First-principles data

We ran DD-PBE0 on HSE06 geometries on a native oxygen interstitial adjacent to substitutional carbon on the aluminum site in alpha-Al<sub>2</sub>O<sub>3</sub> [R-3c] (charge 0, spin 1/2, about C1 symmetry, nucleus: Al with 6 O at 1.80 to 2.02 Å, 1.86 Å from the atom with the most spin) (remark: this charge is never the stable one; the sign means little, as η is near 1) and found that its quadrupole coupling constant C<sub>Q</sub>(²⁷Al) is 7.73 MHz.